HSE06 on r2SCAN+rVV10 geometries gives gallium and niobium co-doped ZrO2, antipolar orthorhombic phase (Pbca), at 12.5% and 12.5% of cation sites, respectively (zero stress, one Zr24Ga4Nb4O64 special quasirandom structure (SQS)) (remark: not checked against measurements) an energy relative to the m-phase of 95.0 meV per formula unit.